The (100) surface of δ-Ti3Hg (Pm-3m) (ending in TiHg over 2 Ti and, on the other side, ending in 2 Ti over TiHg) was studied in r2SCAN meta-GGA, where its average surface formation energy equals 1.85 J/m2 and its mean tensile surface stress averaged over in-plane directions equals 0.0 N/m.

Within r2SCAN meta-GGA, an orthorhombic La$_6$Si$_7$Br$_3$(001) slab (Pmmn) (outermost layer Br, subsurface 2 Br, 2 La and Si) is found to have a γ$_{surf}$ of 0.61 J/m2.

Within r2SCAN meta-GGA, a hexagonal Tm-Au-In compound TmAuIn(0001) slab (P$\bar{6}$2m) (outermost layer Tm$_3$Au, subsurface Au$_2$In$_3$) is found to have a work function φ of 3.28 eV.

The (110) facet of C₂H₇N₄NaO₂ (Pnma) (H (out of H₄N₄) termination above H (out of NaCHO₂), C (out of CHN₂), half a plane of H, HN₂ (out of CHN₂), NaCO₂ (out of NaCHO₂), H, H₃N₄ (out of H₄N₄) and H) was studied in r²SCAN+rVV10, where its E$_{SS}$ − E$_V$ (filled surface states) equals 0.18 eV and its mean of the two principal surface stresses (tension positive) equals 0.1 N/m.